amorphous SiO<sub>2</sub> with 4.1×10¹⁴ OH/cm², reaction [C4H10O3P]* + Mo(CO)6 → [C4H10O3P]Mo(CO)5* + CO at a full inhibitor layer of butylphosphonic acid (bound by BuPO3H2 + OH* → PC4H10O3* + H2O; 3.4 per nm²), 1.45 nm² slab cell, gas phase at 10 Pa by transition-state theory on ωB97M-V//r2SCAN+rVV10 (remark: not checked against measurements; an unconfirmed saddle; one patch of a glass that a learned potential made; the separated products may be too high; the slab has a lower form; with estimated vibrations) -> log10 of the net rate per site in s⁻¹ at 150 °C, for this reaction in the absence of competing ones -6.0, log10 of the net rate per site in s⁻¹ at 250 °C, for this reaction in the absence of competing ones -4.8, log10 of the net rate per site in s⁻¹ at 350 °C, for this reaction in the absence of competing ones -3.9
an adatom of H on free-standing monolayer 1T-ZrSe2 by rev-vdW-DF2 (remark: depends on the cell's size; the same atoms are lower as another defect; such values missed their lab check) -> acceptor ionization energy (0/-1) 0.72 eV, charge-state transition level (0/-1) under the CBM -0.26 eV, charge-state transition energy E(0/-1) on the absolute vacuum scale -5.04 eV
gaseous CoCl2(OH), name: dichloro(hydroxo)cobalt by B2GP-PLYP-D3(BJ)//ωB97X-D3(BJ) (remark: not checked against measurements) -> VIE 11.35 eV, IP_ad (cation rearranges during geometry optimization) 10.45 eV, vertical electron affinity EA_v 3.59 eV, EA_ad 3.96 eV
3C-SiC (F-43m), Rh on Si's site, charge +1, no free-carrier scattering, 1e20 defects/cm³ by HSE06 (partly with r2SCAN force constants) + T-matrix and Boltzmann transport (remark: the same calculation in r2SCAN missed its lab check on dopants that give free carriers; may not be converged in the phonon mesh; from a small supercell, whose images affect the defect strongly) -> phonon thermal conductivity at 300 K with the defect's mass mismatch but unchanged force constants 229 W/mK
S replacing one Ge atom in isolated 1L puckered GeS by HSE06 hybrid DFT (remark: one charge is never the lowest in HSE06 (negative U); an unsure charge correction; such values missed their lab check) -> charge-state transition level (-1/-2) referenced to the VBM 1.53 eV, charge-state transition level (-1/-2) under the CBM 0.92 eV, charge-state transition energy E(-1/-2) on the absolute vacuum scale -4.06 eV
molybdenum silicide (MoSi<sub>2</sub>), ledge along [1-11] on the (110)-oriented surface, C11b structure, unreconstructed, one layer high, from the vicinal (4 3 -1) surface with terraces 13.7 Å wide, lowest-energy edge termination in PBEsol at midway chemical potentials, whose least coordinated atom is Si with 5 neighbours, stoichiometric, for the Mo atom with 7 neighbours within 3.13 Å by GGA-PBEsol -> outward relaxation perpendicular to the vicinal surface relative to the bulk-terminated position -0.11 angstrom, mean bond-length relaxation (d − d<sub>bulk</sub>)/d<sub>bulk</sub> -2.2 %, centroid of the occupied d-projected DOS with respect to E<sub>F</sub> -2.28 eV
one Mo atom dissolved in the fluorosilicate dielectric (SiOF) with 7% F, in charge state 0, mean value across supercells by PBEsol on r2SCAN geometries (remark: not checked against measurements; the glass is a bond-switching model; a saddle is unconfirmed) -> E<sub>m</sub> (10 Å, from lowest-energy site) 2.29 eV
substitutional C on the O site plus added F near the a-SiO<sub>2</sub>/a-InGaZnO<sub>4</sub> heterointerface (interface model 2), distance from interface 1 into the amorphous InGaZnO<sub>4</sub>: 4.0 Å by r2SCAN meta-GGA (remark: one site in one model; includes a wider rearrangement of the stack; not checked against measurements) -> E<sub>b</sub>(F) at constant q = +1 (vs. free F atom, E<sub>b</sub> > 0 means bound) 6.07 eV